First-principles data

With HSE06, we obtain for Ga on As's site next to interstitial H in zinc-blende GaAs (F-43m) (in its lowest form at each charge) a lowest principal value of the elastic dipole (positive if it expands the crystal) (charge -1, Fermi level at the valence band top) of 4.5 eV, a middle principal value of the elastic dipole (positive if it expands the crystal) (charge -1, Fermi level at the valence band top) of 5.6 eV and a highest principal value of the elastic dipole (positive if it expands the crystal) (charge -1, Fermi level at the valence band top) of 5.7 eV.
Calculations on the $\mathrm{As_{Si}}$-$\mathrm{Te_{Si}}$ complex in diamond cubic Si (Fd$\bar{3}$m) (most favourable atomic arrangement for each defect charge) with HSE06 yield a lowest principal value of the elastic dipole (positive if it expands the crystal) (charge +1, Fermi level at the valence band top) of 6.7 eV, a middle principal value of the elastic dipole (positive if it expands the crystal) (charge +1, Fermi level at the valence band top) of 6.7 eV and a highest principal value of the elastic dipole (positive if it expands the crystal) (charge +1, Fermi level at the valence band top) of 14.2 eV.